Computed values

According to rev-vdW-DF2, CaLa2Ru [C2/m] has a density of states within about 0.4 eV of the Fermi level of 0.835 states/eV per atom.
At the GGA-PBEsol level, F substituting for O in Ba2LaIrO6 [R-3] (1 in 18) shows a density of states within about 0.4 eV of the Fermi level of 0.423 states/eV per atom, a spin polarisation near the Fermi level of -48.29 %, a net spin moment of the cell of 4.997 μB and a largest spin moment on one atom of 0.876 μB.
At the DFT-LDA level, Sn substituting for P (next to 4 In) in In3Ga4P4As3 [R3m] (1 in 12) (remark: doubtful: it includes the strain energy of another functional's geometry) shows a substitution energy of 1.71 eV.
At the rev-vdW-DF2 level, a (001)-oriented orthorhombic AgAu2CuSn2 surface [Immm, No. 71] (20.3 Å thick film) (remark: doubtful) shows a density of states within about 0.2 eV of the Fermi level of 0.371 states/eV per atom.
At the rev-vdW-DF2 level, a sheet of Hf3VTe8 [R-3m] (2 layers) shows a mean distance to the nearest neighbour of 2.817 Å, a height between the outermost atoms of 10.61 Å and a mean spacing of the layers of 6.951 Å.
According to HSE06+D3(BJ), monoclinic F8Ge2V [C2/m, No. 12] has a calculated widest gap near the Fermi level of 2.827 eV, a calculated gap between filled and empty levels of 2.827 eV and a largest spin moment on one atom of 0.833 μB.
At the HISS level, trigonal BiIn2Ni2 [P3m1, No. 156] shows a density of states within about 0.4 eV of the Fermi level of 0.348 states/eV per atom.
At the r2SCAN meta-GGA level, orthorhombic Co4GeLa2N2Si [Amm2, No. 38] shows a density of 7.460 g/cm³, a mean distance to the nearest neighbour of 2.122 Å, a lattice constant a of 6.866 Å, a lattice constant b of 3.778 Å, a lattice constant c of 11.02 Å and a mean distance from Ge to its 6 nearest neighbours of 2.444 Å.